Calculated properties

Calculations on ScPtGa (space group P-6m2) with DFT-LDA yield a formation energy of -1.0 eV atom⁻¹.
With rSCAN, we obtain for PtAg3 (space group Pm-3m) (+1% [001] uniaxial strain) a N(E) within ~0.2 eV of E_F of 0.293 states/eV per atom, an average electron speed at the Fermi level of 9.786 10⁵ m/s, a strain energy E_s of 0.331 meV/atom and an axial stress under uniaxial loading (tensile positive) of 0.756 GPa.
With revM06, we obtain for ThSeF2 (space group Pmmn) (on the lattice of ThSF2) a computed E_g (direct) of 5.248 eV.
With PET-OMAD-S (machine-learned potential), we obtain for YB2C2 (space group I4/mcm) a formation energy of -0.5 eV atom⁻¹.
With r2SCAN meta-GGA, we obtain for Nb4C3N (space group P4/mmm) (in the Hf4C3N lattice) a N(E) within ~0.2 eV of E_F of 0.445 states/eV per atom.
With DFT (PBEsol), we obtain for V4Cr (space group R-3m) an elastic tensor component C33 of 272.3 GPa, an elastic tensor component C44 of 74.41 GPa, a Poisson's ratio (Hill) of 0.412, a speed of sound (longitudinal, polycrystalline) of 6.249 km s⁻¹, a polycrystalline transverse sound velocity of 2.418 km s⁻¹ and an elastic Debye temperature θ_D of 351.5 K.
Calculations on HfVSn (space group I4/mmm) with r²SCAN+SOC yield a formation energy of -0.2 eV atom⁻¹.
With HSE06 hybrid DFT, we obtain for Tl2MnSnS4 (space group I-42m) a V/N of 26 Å3/atom.
Calculations on AgInSn (space group Ima2) with PET-OMAD-S (machine-learned potential) yield a lowest optical-branch frequency at the BZ center (negative for an imaginary mode) of 46.73 cm^-1.
With r2SCAN meta-GGA, we obtain for Sc2ZrCu3 (space group P4/mmm) a formation energy of -0.2 eV atom⁻¹.
Calculations on Zn2InPN4 (space group Pmn2_1) with AM05 (remark: doubtful: it includes the strain energy of another functional's geometry) yield a formation energy of -0.3 eV atom⁻¹.
Calculations on Hf2MnVPt4 (space group Cmmm) (in the Mo2MnVPt4 lattice) with N12 yield a total magnetic moment per atom of 0.3 μB per atom.